Calculated properties

| Formula | Symmetry | Theory | Mean field temperature [K] | Curie Weiss temperature [K] |
|---|---|---|---|---|
| monoclinic EuO₁₂Sr₃Zr₄ | No. 6 | r²SCAN+U | 1.7 | 1.7 |